With BEEF-vdW on rescaled rev-vdW-DF2 geometries, we obtain for subsurface O_i in Cu(110) (energetically most favourable site 2.15–4.3 Å into the slab, at 1.8 O atoms per square nanometre) (remark: the same calculation in rev-vdW-DF2 missed its lab check on pure metals) an absorption energy (O taken from gaseous H2O minus H2, negative if exothermic) of 2.44 eV and an energy relative to O on the surface of 1.67 eV.
Calculations on subsurface interstitial S under the Si-terminated tetragonal MoSi2(112) surface (1.2 S atoms/nm², most stable site up to 2.15 Å deep) with RPBE on rescaled rev-vdW-DF2 geometries (remark: the same calculation in rev-vdW-DF2 missed its lab check on pure metals; metastable, as a structure with a displaced host atom lies over 1 eV lower) yield an absorption energy (S taken from gaseous H2S minus H2, negative if exothermic) of 4.21 eV and an energy relative to S on the surface of 5.15 eV.
Calculations on interstitial sulfur just below the Al/Sc-terminated (111) surface of Al3Sc (energetically most favourable site 2.15–4.3 Å into the slab, at 1.1 S atoms per square nanometre) with BEEF-vdW on rescaled rev-vdW-DF2 geometries (remark: the same calculation in rev-vdW-DF2 missed its lab check on pure metals; metastable, as a structure with a displaced host atom lies over 1 eV lower) yield an absorption energy (S taken from gaseous H2S minus H2, negative if exothermic) of 1.63 eV and an energy relative to S on the surface of 3.77 eV.
Calculations on subsurface interstitial Si under the Rh(111) surface (1.8 Si atoms/nm², most stable site 2.15 to 4.3 Å deep) with rev-vdW-DF2 (remark: this method missed its lab check on pure metals; metastable, as a structure with a displaced host atom lies lower) yield an absorption energy (Si taken from solid Si, negative if exothermic) of 1.67 eV and an energy relative to Si on the surface of 2.94 eV.
Calculations on subsurface Si_i in Ir(111) (energetically most favourable site 2.15–4.3 Å into the slab, at 1.7 Si atoms per square nanometre) with RPBE on rescaled rev-vdW-DF2 geometries (remark: the same calculation in rev-vdW-DF2 missed its lab check on pure metals; metastable, as a structure with a displaced host atom lies over 1 eV lower) yield an absorption energy (Si taken from solid Si, negative if exothermic) of 3.07 eV and an energy relative to Si on the surface of 4.32 eV.
With r2SCAN+rVV10 on rescaled rev-vdW-DF2 geometries, we obtain for subsurface interstitial N under the Al/Ni-terminated NiAl(110) surface (1.4 N atoms/nm², most stable site up to 2.15 Å deep) (remark: the same calculation in rev-vdW-DF2 missed its lab check on pure metals) an absorption energy (N taken from gaseous NH3 minus 3/2 H2, negative if exothermic) of 1.60 eV and an energy relative to N on the surface of 1.07 eV.